Calculations on the reaction [CHO2]* + MoCl5 → Cl* + [CHO2]MoCl4 at a full inhibitor layer of HCOOH (bound by HCOOH + OH* → CHO2* + H2O; 4.1 per nm²), less one molecule per cell, on non-crystalline SiO2 with 4.1 surface OH groups per square nanometer (cell footprint 1.45 nm²) with r²SCAN+rVV10 (remark: an unconfirmed saddle; one patch of a glass that a learned potential made; the slab has a lower form) yield a Bader net atomic charge of the reacting Si at the saddle point of 3.30 e, a Bader net atomic charge of the reacting O at the saddle point of -1.34 e, a Bader net atomic charge of the reacting Mo at the saddle point of 2.16 e and a Bader net atomic charge of the reacting Cl at the saddle point of -0.70 e. Calculations on the reaction C2H7ClNSi* + H* → C2H8ClNSi at a full inhibitor layer of dichlorodimethylsilane (bound by SiMe2Cl2 + H* → SiC2H6Cl* + HCl; 2.6 per nm²) on a-Si3N4 surface bearing 4.3 NH2 groups and 4.3 NH groups per nm² (cell footprint 1.16 nm²) with r²SCAN+rVV10 (remark: one patch of a glass that a learned potential made; the slab has a lower form) yield a Bader net atomic charge of the reacting Si at the saddle point of 3.20 e and a Bader net atomic charge of the reacting H at the saddle point of 0.48 e.